First-principles data

crystal; symmetry; theory; result
Nb5Ir; Cmmm; r2SCAN meta-GGA; "CIE L* 84; colour parameter a* -1; CIE b* 2; C*ab 2"
Y2Pt4In3Sn; P-4m2, #115; r2SCAN meta-GGA; "σ_abs/V for a small spherical nanoparticle in water at λ = 400–700 nm 19 μm²/μm³; σ_abs/V for a small spherical nanoparticle in water at λ = 700–1350 nm 5.4 μm²/μm³"
KSrCuBr5; C2/c; r2SCAN+U+rVV10; magnetization M 0.0 μB per atom
Rb3K2IrO6; C2/m, #12; r2SCAN meta-GGA; heat of formation -1.3 eV atom⁻¹